Computed values

According to PBEsol, a slab model of the (100) surface of VO2 (thickness ≈ 9 Å, Se substituted for the outermost O) has a net magnetization of 0.34 μ_B/atom.